{"compound": "GaP", "system": "Ga_i, most stable geometry for each charge state", "method": "HSE06", "remark": "not checked against measurements", "triply degenerate eigenvalue of the elastic dipole tensor (q = +1, E_F = E_v, > 0 for dilatation of the crystal) [eV]": 10.5}
{"compound": "rock-salt TiN", "space_group": "Fm-3m", "system": "Cd on Ti's site", "method": "RPBE", "remark": "not checked against measurements", "isotropic elastic dipole (positive for lattice expansion) [eV]": 12.5}